Computed values

Cr(110) on LaAlO3(10−10) (rhombohedral perovskite structure) was studied in r²SCAN+rVV10 (remark: this method failed a lab check: a work of adhesion's change between two substrates), where its work of separation equals 1.61 J/m², its work of adhesion (at most twice the metal's surface energy) equals 1.61 J/m² and its contact angle equals 119 degrees.

a HfNb gate on amorphous alumina was studied in r²SCAN with HSE06 band edges (remark: a learned potential made the glass; doubtful), where its hole barrier equals 4.54 eV.

hexagonal molybdenum ditelluride (0001) with a rhombohedral LaCuO2(11-20) overlayer, lattice match 2 was studied in r²SCAN+rVV10 with HSE06 band edges, where its valence offset (film less substrate) equals -0.238 eV and its conduction offset (film less substrate) equals 2.37 eV.

bcc tungsten(110)/cubic zinc aluminate (100), lattice match 2 was studied in r²SCAN+rVV10, where its shortest distance across equals 2.06 Å and its interface dipole equals -0.690 eV.

cubic silicon(110) with an orthorhombic Ca3AsN(100) overlayer was studied in r²SCAN+rVV10 with HSE06 band edges, where its valence offset (film less substrate) equals 0.417 eV and its conduction offset (film less substrate) equals 0.931 eV.

rhombohedral antimony(01-15)/hexagonal manganese bismuth (10-11) was studied in r²SCAN+rVV10, where its work of separation equals 1.17 J/m², its shortest distance across equals 2.69 Å and its contact potential equals 0.593 eV.

hexagonal Pt2Si3(0001)/trigonal CaCd2P2(0001) was studied in r²SCAN+rVV10 (remark: this method failed a lab check: work of separation), where its work of separation equals 1.26 J/m².

Within r²SCAN+rVV10, hexagonal LaGa2(0001)/gallium selenide (0001) [P63/mmc], lattice match 2 is found to have a shortest distance across of 2.79 Å and an interface dipole of -1.01 eV.

hexagonal gallium nitride (0001)B/antifluorite lithium oxide (111), lattice match 2 was studied in r²SCAN+rVV10, where its work of separation equals 1.82 J/m², its shortest distance across equals 1.81 Å and its interface dipole equals 1.22 eV.

body-centered tetragonal indium(001)/cubic barium sulfide (100), lattice match 2 was studied in r²SCAN+rVV10 (remark: this method failed a lab check: work of separation), where its work of separation equals 0.554 J/m².

tetragonal PZT 50/50 (100) [perovskite (110)]/orthorhombic lanthanum scandate (100) was studied in r²SCAN+rVV10, where its work of separation equals 2.85 J/m², its shortest distance across equals 2.00 Å and its interface dipole equals 0.483 eV.

rhombohedral Sb2Te2Se(0001)/cubic zirconia(111) was studied in r²SCAN+rVV10, where its work of separation equals 0.306 J/m², its shortest distance across equals 3.26 Å and its interface dipole equals 0.00551 eV.